Calculated properties

Within SCAN, Ga2AlN3 (P63mc) (remark: doubtful: it includes the strain energy of another functional's geometry) is found to have a formation enthalpy of -0.91 eV per atom. Within PET-OMat-S (machine-learned potential), rhombohedral AuInSSe (R3m) is found to have a formation enthalpy of -0.19 eV per atom. Within DFT-PBEsol, monoclinic BaSrTi₂O₆ (Pm) is found to have a formation enthalpy of -3.25 eV per atom. LiAg3V4O12 (Cm) was studied in PBE+U, where its formation enthalpy equals -1.91 eV per atom. orthorhombic LiLaCdAs₂ (Pmmm) was studied in PET-OMat-S (machine-learned potential), where its formation enthalpy equals -0.75 eV per atom. TaNbP2 (P1) was studied in SCAN (remark: doubtful: it includes the strain energy of another functional's geometry), where its formation enthalpy equals -1.02 eV per atom. Within DFT-r2SCAN, tetragonal SnWO₅ (I4mm) is found to have a formation enthalpy of -1.86 eV per atom. trigonal ScAlN₂ (P3m1) was studied in DFT-PBE, where its formation enthalpy equals -1.41 eV per atom. Within PBE+U, rhombohedral LiGd₄Sn₁₅ (R3̄m) is found to have a formation enthalpy of -0.36 eV per atom. CoCuSbP (P3m1) was studied in DFT-r2SCAN, where its formation enthalpy equals -0.04 eV per atom. CsMgBi (P4/nmm) was studied in PBEsol+SOC, where its formation enthalpy equals -0.51 eV per atom. As measured, SiC (cubic, F-43m) has a formation enthalpy of -66.9 kJ/mol (298 K). Within SCAN, hexagonal SiC (P6₃/mmc) (remark: doubtful: it includes the strain energy of another functional's geometry) is found to have a formation enthalpy of 0.51 eV per atom. TiVFe2 (P4/mmm) was studied in DFT-PBE (remark: doubtful: it includes the strain energy of another functional's geometry), where its formation enthalpy equals -0.24 eV per atom. trigonal PbSiAs₂ (P3m1) was studied in DFT-PBE (remark: doubtful: it includes the strain energy of another functional's geometry), where its formation enthalpy equals 0.26 eV per atom. V4O3F9 (C2) was studied in PBE+U, where its formation enthalpy equals -2.96 eV per atom. Within vdW-DF-cx, monoclinic RuPtNi₆Si₈ (Pm) (remark: doubtful: it includes the strain energy of another functional's geometry) is found to have a formation enthalpy of -0.54 eV per atom. trigonal Cu₂AlGaO₄ (P3̄m1) was studied in SevenNet-l3i5 (machine-learned potential), where its formation enthalpy equals -1.70 eV per atom. Within DFT-PBE, monoclinic Ni₄In₃Al₃ (P2/m) is found to have a formation enthalpy of -0.36 eV per atom. Within DFT-PBE, orthorhombic TaCoSi (Pnma) is found to have a formation enthalpy of -0.72 eV per atom. cubic Na₃CaBiSe₄ (P4̄3m) was studied in rSCAN (remark: doubtful: it includes the strain energy of another functional's geometry), where its formation enthalpy equals -0.99 eV per atom. Within PET-OMAD-S+D3(BJ) (machine-learned potential), trigonal Ga₄Se₃S (P3m1) is found to have a formation enthalpy of -0.56 eV per atom. When GaS (P63/mmc) is measured, the formation enthalpy is -50 kcal/mol, or -1.08 eV/atom (298 K). Within PBE+D3, hexagonal GaS (P6̄m2) is found to have a formation enthalpy of -0.79 eV per atom. Within RPBE, monoclinic MgCd₂SeTe₂ (Cm) is found to have a formation enthalpy of -0.69 eV per atom. Within SCAN, cubic Cr₃GaP (Pm3̄m) (remark: doubtful) is found to have a formation enthalpy of 0.43 eV per atom. monoclinic Ge₃SSeTe (Cm) was studied in DFT-PBE, where its formation enthalpy equals -0.16 eV per atom. hexagonal Cs₂Zn₃N₂Te (P6/mmm) was studied in SevenNet-l3i5 (machine-learned potential), where its formation enthalpy equals -0.14 eV per atom. Within DFT (LDA), NbWS3Te (P3m1) (remark: doubtful: it includes the strain energy of another functional's geometry) is found to have a formation enthalpy of -0.86 eV per atom. HfSi5Ge6 (Cm) was studied in SevenNet-l3i5 (machine-learned potential), where its formation enthalpy equals 0.11 eV per atom. rhombohedral Sc₅N₃P₂ (R3̄m) was studied in LAK (remark: doubtful: it includes the strain energy of another functional's geometry), where its formation enthalpy equals -1.65 eV per atom. Within rev-vdW-DF2, trigonal NbMoSeTe₃ (P3m1) is found to have a formation enthalpy of -0.41 eV per atom. Within DFT-PBEsol, PbSi6C7 (R3m) is found to have a formation enthalpy of 0.11 eV per atom. tetragonal CaCdPF (P4/nmm) was studied in DFT-r2SCAN, where its formation enthalpy equals -1.94 eV per atom.